Simulation summary

formula & symmetry & system & theory & remark & formation enthalpy [eV/atom] & experiment \\
\hline
alpha-PbO2-type germanium oxide & - & - & RPBE & doubtful: it includes the strain energy of another functional's geometry & -1.34 & GeO2 (amorphous): formation enthalpy = -540 kJ/mol \\
Cd3Zn3Se3Te2S & Cm & - & revPBE & - & -0.58 & - \\
tetragonal intermetallic NaScHgCd & No. 99 & - & revPBE & doubtful: it includes the strain energy of another functional's geometry & -0.26 & - \\
Y2TaNbO8 & Immm & - & MACE-MPA-0 (machine-learned potential) & - & -3.23 & - \\
monoclinic ordered Mg0.5Cd0.5Se0.75S0.25 & No. 8 & - & PET-OMAD-S (machine-learned potential) & - & -0.91 & - \\
Cd3ZnSe3S & Pm & - & revTPSS & doubtful: it includes the strain energy of another functional's geometry & -0.57 & - \\
ZrTiSn2S8 & - & sheet & GGA-PBE & - & -0.83 & - \\
orthorhombic intermetallic AgCu2Sn & No. 63 & - & GGA-PBEsol & - & 0.02 & - \\
orthorhombic VWSi4 (vanadium tungsten silicide) & No. 65 & - & GGA-PBEsol & - & -0.48 & - \\
orthorhombic GaTlSeTe & No. 69 & - & r²SCAN & doubtful: it includes the strain energy of another functional's geometry & -0.55 & - \\
trigonal AlIn2As2Sb & No. 156 & - & MS2 & doubtful: it includes the strain energy of another functional's geometry & -0.24 & - \\
monoclinic ordered InTe0.25Se0.5S0.25 & No. 8 & sheet, 1 layer & PBE+D3(BJ) & - & -0.38 & - \\